Simulation summary

ordered Ge$_{0.25}$Si$_{0.75}$O$_{2}$ [Immm], Ag$_\text{Si}$ center (site 1 of 2), 1 in 9 | GGA-PBEsol (remark: doubtful) | net magnetic moment of the simulation cell (spin only) 0.333 μB | largest local spin magnetic moment μ$_{spin}$ 0.126 μB
wolframite-type manganese tungstate, Mo$_\text{W}$ center, 1 in 4 | LAK | net magnetic moment of the simulation cell (spin only) 20 μB | largest local spin magnetic moment μ$_{spin}$ 4.410 μB
ordered Ga$_{0.5}$Al$_{1.5}$O$_{3}$ [R3], Ge$_\text{Al}$ center (site 2 of 3), 1 in 12 | r²SCAN+rVV10 | net magnetic moment of the simulation cell (spin only) 1 μB | largest local spin magnetic moment μ$_{spin}$ 0.369 μB
Hf$_{2}$ZrSi$_{3}$N$_{8}$ [P1], v$_\text{N}$[0] center (site 8 of 8), 28-atom cell | GGA-PBE | net magnetic moment of the simulation cell (spin only) 1 μB | largest local spin magnetic moment μ$_{spin}$ 0.178 μB